Computed values

We ran r2SCAN on NZnZr2 (Cmcm) and found that its reflectance (450 nm) is 53 %, its reflectance (550 nm) is 53 %, its reflectance (633 nm) is 57 % and its reflectance (650 nm) is 57 %. We ran r2SCAN on Ni6SnTa (P4/mmm) and found that its reflectance (450 nm) is 54 %, its reflectance (550 nm) is 60 %, its reflectance (633 nm) is 61 % and its reflectance (650 nm) is 62 %. We ran r2SCAN on YPd7Te2 (I4/mmm) and found that its reflectance (450 nm) is 49 %, its reflectance (550 nm) is 55 %, its reflectance (633 nm) is 54 % and its reflectance (650 nm) is 55 %. When IrY6Zn5 (Cmmm) is calculated with r2SCAN, the reflectance (450 nm) is 47 %, the reflectance (550 nm) is 47 %, the reflectance (633 nm) is 48 % and the reflectance (650 nm) is 48 %. We ran r²SCAN+rVV10 on S2Se3Y4 (C2/m) and found that its reflectance (450 nm) is 14 %, its reflectance (550 nm) is 7 %, its reflectance (633 nm) is 8 % and its reflectance (650 nm) is 13 %. When ScTiPt2Cu2Al2 (P-4m2) is calculated with r2SCAN, the reflectance (450 nm) is 42 %, the reflectance (550 nm) is 47 %, the reflectance (633 nm) is 51 % and the reflectance (650 nm) is 53 %. We ran r2SCAN on AgCu5Pd6 (Cmmm) and found that its reflectance (450 nm) is 53 %, its reflectance (550 nm) is 59 %, its reflectance (633 nm) is 64 % and its reflectance (650 nm) is 64 %. When Ca4PdAu (C2/c) is calculated with r2SCAN, the reflectance (450 nm) is 56 %, the reflectance (550 nm) is 69 %, the reflectance (633 nm) is 70 % and the reflectance (650 nm) is 71 %. When GeP3S4Y8 (R-3m) is calculated with r2SCAN, the reflectance (450 nm) is 26 %, the reflectance (550 nm) is 24 %, the reflectance (633 nm) is 23 % and the reflectance (650 nm) is 23 %. We ran r2SCAN on In2PdRh (P4/mmm) and found that its reflectance (450 nm) is 39 %, its reflectance (550 nm) is 39 %, its reflectance (633 nm) is 48 % and its reflectance (650 nm) is 50 %. When Al2CaSi2 (P6_3/mmc) is calculated with r2SCAN, the reflectance (450 nm) is 50 %, the reflectance (550 nm) is 45 %, the reflectance (633 nm) is 42 % and the reflectance (650 nm) is 41 %. We ran r²SCAN+rVV10 on BaBiSb (P2_1/m) and found that its reflectance (450 nm) is 47 %, its reflectance (550 nm) is 49 %, its reflectance (633 nm) is 47 % and its reflectance (650 nm) is 46 %.